Computed values

Formula & Symmetry & Case & Method & Remark & Total net spin on cadmium atoms [electrons] & Total net spin on germanium atoms [electrons] & Total net spin on silicon atoms [electrons] \\
\hline
zincblende Si$_{0.5}$Ge$_{0.5}$ & F$\bar{4}$3m & Cd atom occupying a Si lattice site (Cd$_{\mathrm{Si}}$), ordered alloy, near-C3v defect with charge q = 0 and electron spin S = 1 & HSE06 & the ground state is unsure; probably depends on the cell's size & 0.20 & 1.24 & 0.56 \\